Simulation summary

1. the gas-phase dissociative ionization e⁻ + Fe(CO)2(NO) → Fe(CO)(NO) + CO⁺ + 2 e⁻: PBE0-D3(BJ)//ωB97X-D3(BJ) (remark: not checked against measurements) thermochemical threshold at 0 K 15.32 eV
2. gas-phase reaction [LuF3]2 → 2 LuF3: a collision-limit estimate on ωB97M(2)//PBE0-D3(BJ) (remark: not checked against measurements) upper bound on log10(k∞/s⁻¹) at 200 °C -11.3, upper bound on log10(k∞/s⁻¹) at 300 °C -6.1, upper bound on log10(k∞/s⁻¹) at 400 °C -2.4
3. single K atom on freestanding pristine monolayer 1T-PtS₂: HSE06+rVV10 on r²SCAN+rVV10 geometries (remark: the same calculation in r2SCAN+rVV10 missed its lab check) maximum binding energy over all sites, relative to the free atom (positive = bound) 2.10 eV, ETS − E_free atom for penetration through the sheet 4.56 eV
4. gas-phase reaction GaH2(OMe) → GaH(OMe) + H: PBE0-D3(BJ) Ga-H bond distance to the departing ligand in the reactant complex 1.549 Å, total bond order to the leaving ligand (Wiberg-Mayer analysis) 0.91, relaxed force constant of the cleaved bond, before cleavage 231 N/m, sum of Bader atomic charges over the leaving ligand in the reactant -0.37 e, electronic dissociation energy to frozen fragments 336 kJ mol⁻¹
5. a-Al₂O₃ slab with 7.2 surface OH per nm², reaction O-H* + MoCl5 → O-MoCl4* + HCl at a full inhibitor layer of acetic acid (bound by AcOH + OH* → C2H3O2* + H2O; 5.4 per nm²), less one molecule per cell,, in-plane cell area 1.11 nm², pressure of the gas 10 Pa: transition-state theory on HSE06-D3(BJ)//r²SCAN+rVV10 (remark: not checked against measurements; a surface atom is drawn up, over an unknown barrier; from a constrained structure, not a true saddle; one patch of a glass that a learned potential made; the reference layer relaxed to a lower form; the slab has a lower form; the top may be a constrained point on the way into the layer; with estimated vibrations) Arrhenius parameter Ea for the rate constant from the adsorbed state at 400 °C 2.52 eV, base-10 logarithm of the unimolecular rate constant from the adsorbed state in s⁻¹ at 400 °C -5.7, log10(k_rev/s⁻¹) at 400 °C -1.5, log10 of the fraction of impinging molecules that react at 400 °C -15.9
6. HfO₂(1̄11) (monoclinic, hydroxylated, terminal OH 2.3/nm², bridging OH 2.3/nm²), gain peak (mostly the antisymmetric C-H stretch of CH3 bonded to C) in the infrared difference spectrum (after less before, reacting groups only, field normal to the surface, 20 cm-1 line width) of the step OH* + EtSH → SEt* + H2O, cell area 1.3 nm²: r²SCAN+rVV10 (remark: not checked against measurements; the product may have lower forms) increase in IIR per cell, reported as one line of the same peak amplitude 21 km/mol
7. P substituting for Al at the coincidence interface of Al₃Sc(111) with Ta-terminated WC-type TaN(0001), one impurity atom per 0.87 nm², near-coincidence match of 1:4 surface cells, in-plane rotation 0°, misfit accommodated by straining TaN -1.6% and -1.6%: RPBE (remark: not checked against measurements; an idealized interface, with no sites tried inside the TaN) E_seg at the most stable segregation site, relative to a substitutional site in bulk Al₃Sc (negative if bound) -0.35 eV
8. aqueous half-reaction [WO2(OH)2(H2O)2] + H⁺ + e⁻ ⇌ [WO(OH)3(H2O)2]: r²SCAN-D4/SMD//B3LYP-D4 with 12 explicit outer waters (remark: the method's mean absolute error on like measurements is 0.30 V) standard-state reduction potential referenced to SHE -0.75 V
9. amorphous In-Ga-O with In:Ga = 1:2, Ga atom (bonded to 4 O; 3.84 Å from the defect) at an O vacancy holding one H (charge -1; as H on metal; the missing O was bonded to 4 In; nearest metals In at 2.0 Å, In at 2.1 Å, In at 2.2 Å, In at 2.8 Å and Ga at 3.3 Å): DFT (r2SCAN) (remark: such values missed their lab check; a learned potential made the glass; metals trap two of the electrons, and in HSE06 such forms are almost never as stable as charge +1) ⁷¹Ga quadrupolar coupling constant C_Q 18.1 MHz, asymmetry parameter η of the electric field gradient tensor 0.60
10. a-La₂O₃/a-SiO₂ stack, O atom (bonded to 2 Si at 1.63 to 1.68 Å and 1 La at 2.80 Å; 1.4 Å into the amorphous SiO2 from the interface) in a stack: r²SCAN ΔSCF on HSE06 geometries (remark: atoms' shifts narrowly missed their lab check; one small model of the interface; includes this model's interface dipole) EB − ⟨EB⟩ for O 1s (average taken inside the amorphous La₂O₃) 3.06 eV
11. a-SiO₂ slab with 4.1 surface OH per nm², reaction [C2H3O2]* + Hf(NMe2)4 → NMe2* + [C2H3O2]Hf(NMe2)3 (Hf(NMe2)4 = tetrakis(dimethylamido)hafnium) at a full inhibitor layer of acetic acid (bound by AcOH + OH* → C2H3O2* + H2O; 3.4 per nm²), less one molecule per cell,, 1.45 nm² supercell: r²SCAN+rVV10 (remark: not checked against measurements; an unconfirmed saddle; one patch of a glass that a learned potential made; the slab has a lower form) transition-state energy referenced to the reactants at infinite separation -0.61 eV, activation energy Ea referenced to the adsorbed state 0.40 eV
12. pseudomorphic Rh on Cu(100): rev-vdW-DF2 (remark: the same calculation in r2SCAN+rVV10 missed its lab check on wetting) layer 3 addition energy per atom, relative to the equilibrium bulk metal 0.08 eV
13. bare (0001) face of ruthenium, reaction Ta(NMe2)5 → C10H29N5Ta* + H* (by C-H scission; Ta(NMe2)5 = pentakis(dimethylamido)tantalum), 1.01 nm² supercell: rev-vdW-DF2//r²SCAN+rVV10 (remark: r2SCAN+rVV10 missed its lab check on barriers) activation energy Ea referenced to the adsorbed state 0.21 eV, transition-state energy referenced to the reactants at infinite separation -1.46 eV
14. wurtzite Al₀.₆₇Sc₀.₃₃N with titanium substituted on 12.5% of cation sites and a compensating cation-vacancy concentration of 4.17% of cation sites, fully relaxed, one Al₂₄Sc₁₆Ti₆N₄₈ SQS, lowest unconstrained polarization switching pathway found for 48 f.u.: r²SCAN+rVV10 (remark: the saddle is unconfirmed) average volume per cation in the transition-state structure 22.45 Å^3, c/a ratio at the transition state 1.269, calculated band gap (at the transition state) 1.55 eV
15. the gas-phase dissociation GeMe2(vinyl) → GeMe(vinyl) + CH3: PBE0-D3(BJ)//ωB97X-D3(BJ) (remark: not checked against measurements) bond dissociation energy (BDE) at 0 K 2.07 eV
16. gas-phase DEA channel SiF₃(NH₂) + e⁻ → SiF₃⁻ + NH₂: B2GP-PLYP-D3(BJ)//ωB97X-D3(BJ) (remark: not checked against measurements) thermochemical threshold at 0 K 2.72 eV
17. RuAl in Pm-3m, free-standing 0.96 nm diameter [111] nanowire, 28 atoms per repeat, as Al14Ru14, 300 K, current along the wire, by projection on atomic spheres: DFT (r2SCAN) (remark: magnetic here, unlike the bulk, perhaps spuriously; functionals differ widely on its moments) fraction of the ballistic conductance carried by undercoordinated atoms 81.0 %
18. gas-phase reaction GeF4 + H2S → GeF3(SH) + HF: ωB97M(2)//PBE0-D3(BJ) (remark: not checked against measurements; the barrier from the reactants' complex may be much higher) single-step enthalpy of the transition state relative to separated reactants at 298 K 90.6 kJ mol⁻¹
19. reaction of HF with Si(OSiH₃)(OH)₂–OSiH₃ (model compound for SiO₂) that cleaves the Si–O linkage in aqueous solution, extra explicit waters: 4, etchant: 1 M, mechanism: associative: ωB97M-V/SMD//B3LYP-D4 (remark: this method missed its lab check) Gibbs free energy of association of the separated reactants into the reactant complex at 25 °C 20.2 kJ mol⁻¹, free energy of the Si–F bond-forming transition state TS1 relative to the isolated reactants at 25 °C 59.5 kJ mol⁻¹, Gibbs free energy of the first intermediate (adduct) relative to the separated reactants at 25 °C 41.9 kJ mol⁻¹, G(INT2, adduct) − G(separated reactants) at 25 °C 45.2 kJ mol⁻¹, relative free energy ΔG of the adduct INT3 at 25 °C with the separated reactants as reference 43.6 kJ mol⁻¹, Gibbs free energy of the product complex relative to the separated reactants at 25 °C 17.0 kJ mol⁻¹
20. silicon, point defect Fe_Si, charge 0, spin 2, about Cs symmetry, nucleus: Si with 3 Si at 2.34 to 2.36 Å and 1 Fe at 2.44 Å, 2.44 Å from the atom with the most spin: r²SCAN on HSE06 geometries (remark: rough, as it's sensitive to the k-mesh; the isotropic part lacks core polarization) Fermi-contact hyperfine coupling a for silicon-29 10.4 MHz, ²⁹Si dipolar hyperfine coupling T (A∥ = a_iso + 2T) 1.88 MHz
21. CCC* dissociation into C2* and C* on the Si-terminated NbSi₂(101̄2) surface: harmonic transition-state theory on RPBE//rev-vdW-DF2 (remark: the saddle has no imaginary mode on a rigid slab; the barrier may be too low, as DFT didn't follow the whole path) log10 kb (s⁻¹ per site, unit coverages) at 300 °C 2.1
22. ZrO₂ in the tetragonal P42/nmc structure with Dy replacing 6.25% of the cations, charge-balanced by vacancies on 1.56% of the O sites, fully relaxed, single Zr₃₀Dy₂O₆₃ SQS: r²SCAN+rVV10 average Bader charge of Dy 2.22 e, average Bader charge of Zr 2.70 e, average Bader charge of O -1.35 e
23. InGaZnO₄ (amorphous, low density, 4.75 g/cm³), In atom (bonded to 5 O; 3.09 Å from the defect) at an O vacancy (charge 0; the missing O was bonded to 1 Ga and 2 Zn; nearest metals Ga at 1.5 Å, Zn at 1.7 Å, Zn at 2.8 Å, In at 3.1 Å and Ga at 3.6 Å): DFT (r2SCAN) (remark: such values missed their lab check, which had only other elements; a learned potential made the glass) nuclear quadrupole interaction constant C_Q(¹¹⁵In) -124 MHz, asymmetry parameter η of the electric field gradient tensor 0.66
24. gas-phase reaction MgCp2(NMe3) → MgCp2 + NMe3: ωB97M-V//PBE0-D3(BJ) (remark: not checked against measurements) enthalpy of bond dissociation at 298 K 22.6 kJ mol⁻¹, G(products) − G(reactants) at 298 K and 1 bar -23 kJ mol⁻¹, G(products) − G(reactants) at 500 K and 1 bar -55 kJ mol⁻¹, G(products) − G(reactants) at 700 K and 1 bar -86 kJ mol⁻¹